We ran r2SCAN+rVV10 on the reaction N-H* + Ru(EtCp)(dmpd) → N-Ru(dmpd)* + EtCpH (Ru(EtCp)(dmpd) = (2,4-dimethylpentadienyl)(ethylcyclopentadienyl)ruthenium) at a full inhibitor layer of butanal (bound by butanal → C4H8O*; 0.9 per nm²) on amorphous Si3N4 with 4.3×10¹⁴ cm⁻² NH2 and 4.3×10¹⁴ cm⁻² NH (1.16 nm² cell) (remark: one patch of a glass that a learned potential made; the slab has a lower form) and found that its reacting H-C distance at the transition state is 1.26 Å, its reacting Ru-N distance at the transition state is 2.18 Å, its reacting N-H distance at the transition state is 1.45 Å, its reacting Ru-C distance at the transition state (shortest of 5) is 2.16 Å and its reacting Ru-C distance at the transition state (longest of 5) is 3.19 Å.
When a C atom (bonded to 3 H and Al; C-Al 1.95 Å) of intact adsorbed AlMe2Cl on amorphous HfO2 surface with OH at an areal density of 6.7 nm⁻² (coverage 0.84 per nm²) is calculated with HSE06 ΔSCF on r2SCAN+rVV10 geometries (remark: its lab check passed, but had no case like this; one small patch, and a learned potential made the glass), the core-level C 1s binding energy (from the vacuum level of the adsorbate-free surface, calibrated to one measured line) is 287.49 eV.
We ran r2SCAN+rVV10 on C_Se defect in a free-standing 2H-WSe2 monolayer (remark: a lower bound, as the guest's own compounds aren't counted; not checked against measurements) and found that its formation energy when neutral (W-rich, with C from graphite) is 2.29 eV and its formation energy when neutral (Se-rich, with C from graphite) is 3.11 eV.
When the reaction IrCl(CO)3(g) + 1/2 chd(g) → Ir(s) + 1/2 C6H6(g) + 3 CO(g) + HCl(g) (chd: 1,3-cyclohexadiene) is calculated with CCSD(T) with measured sublimation enthalpies, the reaction enthalpy at 298 K is 1.18 eV.
When [Ni(C5HF6O2)(H2O)4]⁺(aq) (octahedral, triplet, ligand bound by 2 carbonyl O; ligand, in any protonation state: hexafluoroacetylacetonate) is calculated with B3LYP-D4/C-PCM with no outer waters, the bond length from Ni to the ligand's carbonyl O is 2.033 Å, the shortest bond length from Ni to water is 2.088 Å and the longest bond length from Ni to water is 2.098 Å.
When an O atom (bonded to 2 In and 2 Zn; 2.68 Å from the defect) at interstitial H (charge -1; as H on metal; nearest metals Zn at 1.7 Å, In at 1.8 Å, Zn at 2.8 Å, In at 2.8 Å and Ga at 2.9 Å) in InGaZnO4 with an amorphous structure is calculated with HSE06 on r2SCAN geometries (remark: such values missed their lab check; a learned potential made the glass; usually not the lowest form at this charge), the quadrupole coupling C_Q of ¹⁷O is 3.60 MHz.
When the aqueous equilibrium [Cu(H2O)4]⁺ + NH2OH ⇌ [Cu(NH2OH)(H2O)3]⁺ + H2O (ligand, in any protonation state: hydroxylamine) is calculated with PBE0-D3(BJ)/SMD//B3LYP-D4 with no outer waters (remark: the same calculation in ωB97M-V/SMD missed its lab check; the method's mean absolute error on like measurements is 8.8 log units), the log10 of the binding constant at 25 °C is 5.7.
We ran r2SCAN+rVV10 on Gd-doped monoclinic ZrO2 (P21/c) with Gd on 18.8% of cation sites and charge-compensating vacancies on 4.69% of O sites (stress-free, one quasi-random Zr26Gd6O61 cell) (remark: not checked against measurements; 4f levels left out) and found that its computed band gap (counting any defect levels) is 4.08 eV.
When decomposition of adsorbed Mo(C6H6)(CO)3 to adsorbed Mo(CO)3 and adsorbed C6H6 on Mo(110) with 11.4 preadsorbed O atoms per nm² (1.75 nm² cell) is calculated with optB88-vdW//rev-vdW-DF2 (remark: this method puts whole depositions too far uphill; the layer rearranges into a higher form than its reference, and a lower one may exist; the layer has a lower arrangement that the search missed), the reaction energy (each species adsorbed separately) is 0.15 eV.
When the CH3CCH* → CH3CC* + H* step on the Ni-terminated δ-Ni2Si(100) slab (axes b < a < c) is calculated with harmonic transition-state theory on optB88-vdW//rev-vdW-DF2 (remark: the same calculation in rev-vdW-DF2 missed its lab check on barriers), the log10 of the forward rate constant in s⁻¹ (200 °C) is 3.2, the log10 of the forward rate constant in s⁻¹ (300 °C) is 5.0, the log10 of the forward rate constant in s⁻¹ (400 °C) is 6.2, the log10 of the backward rate constant in s⁻¹ (300 °C, per site at unit coverages) is 6.9 and the log10 of the reaction probability per collision from the gas (300 °C) is 0.0.
When PF3 adlayer on the Co/Si-terminated CoSi2(110) surface (1.21 nm² cell) is calculated with rev-vdW-DF2 (remark: not checked against measurements), the mean adsorption energy per adsorbate (negative if bound) (5.8 per nm²) is -1.04 eV.
We ran CCSD(T)//ωB97X-D3(BJ) on electron-impact ion-pair formation from gas-phase NiHBr giving NiH⁺ and Br⁻ (remark: not checked against measurements) and found that its thermochemical threshold energy at 0 K is 8.13 eV.
When the gas-phase reaction Rh(allyl)(cod) → Rh(allyl) + cod (cod: 1,5-cyclooctadiene) is calculated with ωB97M-V//PBE0-D3(BJ) (remark: not checked against measurements), the bond dissociation enthalpy at 298 K is 275.9 kJ/mol, the Gibbs energy of reaction at 298 K and 1 bar is 217 kJ/mol, the Gibbs energy of reaction at 500 K and 1 bar is 176 kJ/mol and the Gibbs energy of reaction at 700 K and 1 bar is 137 kJ/mol.
When H2S on clean Ti(0001) (coverage 0.84 per nm², intact) is calculated with r2SCAN+rVV10 (remark: this method missed its lab check; the slab's magnetism is unchecked; the slab's magnetism is probably much exaggerated; at best metastable, as a reacted form is lower in r2SCAN+rVV10), the adsorption energy (negative if bound) is -1.01 eV.
We ran rev-vdW-DF2 on the reaction Al(C2H5)2(dmap)* → Al(C2H5)2* + dmap* on Al-terminated θ-CuAl2(001) (dmap: 1-dimethylamino-2-propoxide) (remark: this method puts whole depositions too far uphill) and found that its reaction energy (each species adsorbed separately) is 0.25 eV.
We ran ωB97M-V//ωB97X-D3(BJ) on gaseous Mo(Me-amd)2⁺ (quartet, cation of: bis(N,N'-dimethylacetamidinato)molybdenum) (remark: the doublet is spin-contaminated, so the true gap may differ much) and found that its electronic energy of the doublet relative to the quartet is 0.25 eV.
When Si-substituted HfO2 (monoclinic, P21/c) with a Si cation fraction of 6.25% (clamped to the polar phase's (001) plane at +1% biaxial strain, in its own lowest orientation, one quasi-random Hf30Si2O64 cell) is calculated with DFT-r2SCAN (remark: not checked against measurements), the shortest edge of the pseudocubic cell is 5.047 Å, the middle edge of the pseudocubic cell is 5.141 Å and the longest edge of the pseudocubic cell is 5.351 Å.
When a C atom (bonded to 3 H and C) of gaseous ethylmethylamine (HNEtMe) (isolated molecule) is calculated with RPBE ΔSCF on r2SCAN+rVV10 geometries, the core-level C 1s binding energy (from the vacuum level, calibrated to one measured line) is 290.56 eV and the core-level C 1s binding-energy shift (relative to C bonded to 4 H in gaseous CH4) is -0.28 eV.
We ran ωB97M(2)//PBE0-D3(BJ) on the gas-phase reaction Cu(C5Me5) → Cu + C5Me5 (remark: not checked against measurements) and found that its bond dissociation enthalpy at 298 K is 212.0 kJ/mol.
We ran r2SCAN molecular dynamics on one impact of a neutral 25 eV Ar atom on initially clean buckled-dimer Si(100)-p(2×2) with 10.2 Cl atoms added per nm² (incident along the normal, on a line that passes 1.95 Å from Cl 1.1 Å below the top and 1.75 Å from Si 4.3 Å below the top, slab at 0 K, depths below the host's highest atom, negative above it) (remark: one trajectory, not a mean) and found that its kinetic energy of the slab (at 39.2 fs) is 3.39 eV, its kinetic energy of the slab (at 46.1 fs) is 3.90 eV, its kinetic energy of the slab (at 68.2 fs) is 6.43 eV, its kinetic energy of the slab (at 76.8 fs) is 9.10 eV, its kinetic energy of the slab (at 233.4 fs) is 8.51 eV and its kinetic energy of the slab (at 380.4 fs) is 8.19 eV.
When the transition state of the gas-phase ligand exchange MoCp(CO)2(NO) + AlH3 → MoH(CO)2(NO) + AlH2Cp (singlet path, step 1 of 2) is calculated with ωB97X-D3(BJ), the magnitude of the imaginary frequency is 211 cm-1, the Mo-Al distance (additional bond between the two reactants) is 3.15 Å, the Mo-Al Mayer bond order (additional bond between the two reactants) is 0.13 and the total Hirshfeld charge on the first reactant's atoms is 0.21 e.
When wurtzite-structure AlN with 16.7% of its cation sites occupied by Lu ((0001) film at +2% biaxial strain, one quasi-random Al40Lu8N48 cell, uniform polarization reversal through the layered hexagonal structure) is calculated with DFT-PBEsol (remark: the same calculation in r2SCAN+rVV10 missed its lab check; real films switch at far lower fields), the intrinsic coercive field from the path's steepest slope (forward) is 21.4 MV/cm and the intrinsic coercive field from the path's steepest slope (backward) is 21.5 MV/cm.
When the reaction O-H* + MoCl5 → O-MoCl4* + HCl on methylated amorphous SiO2 with 2.8 Si-CH3/nm² and 1.4 OH/nm² (model of SiOCH) (1.45 nm² cell) is calculated with r2SCAN+rVV10 (remark: one patch of a glass that a learned potential made; the slab may have a lower form), the H-Cl distance at the transition state (a bond that the reaction forms) is 1.47 Å, the Mo-O distance at the transition state (a bond that the reaction forms) is 1.99 Å, the O-H distance at the transition state (a bond that the reaction breaks) is 1.30 Å, the Mo-Cl distance at the transition state (a bond that the reaction breaks) is 2.67 Å, the lower bound on the transition state's imaginary frequency is 706 cm-1 and the zero-point correction to the transition-state energy (relative to the separated reactants) is -0.12 eV.
When gaseous Co(SiH3) (name: (silyl)cobalt) is calculated with ωB97M-V//ωB97X-D3(BJ), the Co 3d share of the orbital emptied by vertical ionization is 61 %, the Co 4s share of the orbital emptied by vertical ionization is 31 %, the Si 3p share of the orbital emptied by vertical ionization is 7 % and the root-mean-square radius of the orbital emptied by vertical ionization is 1.3 Å.